DFT results

| crystal | symmetry | case | method | remark | result |
|---|---|---|---|---|---|
| rhombohedral perovskite lanthanum aluminate | - | +3% uniaxial deformation along [0001] | vdW-DF | - | strain energy 10.41 meV/atom; tension-positive uniaxial stress 9.604 GPa |
| GaAlP2 (gallium aluminum phosphide) | P-4m2 | (001)-plane biaxial strain: +1%, cell clamped out of plane | SevenNet-l3i5 (machine-learned potential) | - | strain energy 2.248 meV/atom; avg. in-plane stress (+ = tension) 1.690 GPa |
| intermetallic Fe3Co8Pd | P2/m | (010) in-plane biaxial strain of -1% | PET-OMat-S (machine-learned potential) | - | strain energy 1.164 meV/atom; avg. in-plane stress (+ = tension) -1.734 GPa |
| Hf2CN | P4/mmm | (001) in-plane biaxial strain of -1.6% | PBE | doubtful | strain energy 12.98 meV/atom |
| Fe2Si3 | P-4c2 | +2.25% biaxial strain in the (001) plane | PET-OMAD-S (machine-learned potential) | - | strain energy 14.27 meV/atom; avg. in-plane stress (+ = tension) 8.388 GPa |
| CdZnHg3SeTe4 | Cm | (010) in-plane biaxial strain of +2.4% | AM05 | - | strain energy 8.416 meV/atom; avg. in-plane stress (+ = tension) 1.717 GPa |
| NbWO4 (niobium tungsten oxide) | Cmmm | -0.8% uniaxial deformation along [100] | PBEsol | - | strain energy 1.326 meV/atom; tension-positive uniaxial stress -4.867 GPa |
| TiSiN2O | Cc | (001) in-plane biaxial strain of +2.4% | PBEsol | - | strain energy 10.75 meV/atom; avg. in-plane stress (+ = tension) 5.097 GPa |
| β-sodium disulfide | - | (0001)-plane biaxial strain: +3%, cell clamped out of plane | PBEsol | - | strain energy 8.891 meV/atom; avg. in-plane stress (+ = tension) 2.047 GPa |
| SnPbSeTe | P4/mmm | +2% uniaxial deformation along [110] | PET-MAD-S 1.6 (machine-learned potential) | - | strain energy 3.786 meV/atom; tension-positive uniaxial stress 1.888 GPa |
| Cd4S3Se | Amm2 | +3% uniaxial deformation along [010] | PBE | - | strain energy 3.184 meV/atom; tension-positive uniaxial stress 1.356 GPa |
| intermetallic W6Ag | Fmmm | (100) in-plane biaxial strain of +1.6% | GFN1-xTB (tight binding) | - | strain energy 7.027 meV/atom; avg. in-plane stress (+ = tension) 3.848 GPa |
| Li2InPb | Fm-3m | +1% biaxial strain in the (001) plane | PBE | - | strain energy 0.576 meV/atom; avg. in-plane stress (+ = tension) 0.327 GPa |
| Mg2Br3I | P3m1 | +3% uniaxial strain along [11-20], other dimensions held | PBE+D3(BJ) | - | strain energy 4.044 meV/atom; tension-positive uniaxial stress 1.550 GPa |
| TaNbO5 (tantalum niobium oxide) | Pmn2_1 | +1% uniaxial deformation along [010] | LDA | - | strain energy 1.319 meV/atom; tension-positive uniaxial stress 3.285 GPa |
| PdNi3Ge4 (palladium nickel germanide) | Pm | uniaxial ε_[010] = +3%, ε⊥ = 0 | SevenNet-0 (machine-learned potential) | - | strain energy 5.720 meV/atom; tension-positive uniaxial stress 4.197 GPa |
| wurtzite GaN | P63mc | +1.6% biaxial strain in the (10-10) plane | Tersoff (force field) | - | strain energy 6.614 meV/atom; avg. in-plane stress (+ = tension) 5.792 GPa |
| GeBiSbTe4 | R3m | (0001) in-plane biaxial strain of -1% | LDA | - | strain energy 1.530 meV/atom; avg. in-plane stress (+ = tension) -0.815 GPa |
| Cd5S2SeTe2 | R3m | (0001) in-plane biaxial strain of +1% | MACE-MPA-0 (machine-learned potential) | - | strain energy 1.438 meV/atom; avg. in-plane stress (+ = tension) 0.723 GPa |
| elpasolite Cs2LiYCl6 | Fm-3m | -1% uniaxial strain along [110] | r2SCAN | - | strain energy 0.304 meV/atom; tension-positive uniaxial stress -0.345 GPa |
| hexagonal gallium(II) sulfide | - | (0001)-plane biaxial strain: +4.5%, cell clamped out of plane | PBE+D3(BJ) | - | strain energy 32.83 meV/atom; avg. in-plane stress (+ = tension) 5.139 GPa |
| CdRbGeAs2 | P-1 | -2.4% uniaxial deformation along [100] | PBE | - | strain energy 1.266 meV/atom; tension-positive uniaxial stress -0.551 GPa |
| Cr2Fe2C (chromium iron carbide) | P4/mmm | +1% uniaxial deformation along [001] | PBE | doubtful | strain energy 1.590 meV/atom; tension-positive uniaxial stress 5.397 GPa |
| rutile GeO2 | P42/mnm | +2% biaxial strain in the (100) plane, other dimensions held | MACE-MPA-0 (machine-learned potential) | - | strain energy 12.25 meV/atom; avg. in-plane stress (+ = tension) 9.703 GPa |
| tungsten disulfide | P6_3/mmc | (0001)-plane biaxial strain: +3.6%, cell clamped out of plane | LDA | - | strain energy 39.65 meV/atom; avg. in-plane stress (+ = tension) 10.04 GPa |
| Sr2AgO4 (strontium silver oxide) | I4/mmm | +1.5% uniaxial deformation along [100] | PBE | - | strain energy 1.681 meV/atom; tension-positive uniaxial stress 2.532 GPa |
| TiPbCl3I3 | - | nanosheet, isotropic in-plane strain of +1.6% | WC | - | strain energy 0.981 meV/atom; average in-plane stress σ2D (+ tensile, − compressive) 0.175 N/m |
| InAlO3 (indium aluminum oxide) | R3m | +1.6% uniaxial deformation along [0001] | PBE | - | strain energy 1.970 meV/atom; tension-positive uniaxial stress 3.713 GPa |
| orthorhombic CaTiO3 | Pnma | -1% uniaxial strain along [001] | rigid-ion Morse (force field) | - | strain energy 0.919 meV/atom; tension-positive uniaxial stress -2.600 GPa |
| antifluorite lithium oxide | - | (111) in-plane biaxial strain of -1% | PBE | - | strain energy 0.826 meV/atom; avg. in-plane stress (+ = tension) -1.591 GPa |
| 2H-gallium phosphide | - | (10-10) in-plane biaxial strain of +1.6% | GFN1-xTB (tight binding) | - | strain energy 4.987 meV/atom; avg. in-plane stress (+ = tension) 2.177 GPa |
| WMo2AlN4 (tungsten molybdenum aluminum nitride) | Cm | (001)-plane biaxial strain: +2.25%, cell clamped out of plane | MACE-MPA-0 (machine-learned potential) | - | strain energy 13.16 meV/atom; avg. in-plane stress (+ = tension) 7.268 GPa |